When the (010) surface plane of ordered Hf0.5Zr0.5Si in Pmc21, orthorhombic (10.5 Å film) is calculated with DFT (PBEsol), the vacuum work function is 3.92 eV.

We ran DFT (PBE) on the (100) surface plane of D022 TaAl3 (3.9 Å film) and found that its vacuum work function is 4.27 eV. Experimentally, TaAl3 (phase not stated) has a work function of 3 eV (1500 K, approximate).

We ran DFT (PBE) on the (311) surface plane of Co in Fm-3m, cubic (13.8 Å film) and found that its vacuum work function is 4.47 eV. When Co (fcc, Fm-3m) is measured, the work function is 5 eV.

When a 2D form of magnesium tin oxide MgSn3O4 in Cm, monoclinic (2 layers) is calculated with PBE+D3 (remark: doubtful), the vacuum work function is 2.90 eV.

When the (100) surface plane of osmium antimonide OsSb2 in Pnnm, orthorhombic (8.9 Å film) is calculated with DFT-LDA, the vacuum work function is 4.66 eV.

When the (001) surface plane of rock-salt HfN (6.7 Å film) is calculated with DFT-LDA, the vacuum work function is 2.67 eV. As measured, HfN (Fm-3m) has a work function of 3.7 eV.

When the (11-20) surface of Hf2Zr2C3N in R-3m (4.9 Å film) is calculated with DFT (PBEsol), the vacuum work function is 3.48 eV.

When the (001) surface plane of palladium antimonide PdSb2 in C2/c, monoclinic (6.0 Å film) is calculated with DFT (PBEsol), the vacuum work function is 4.71 eV.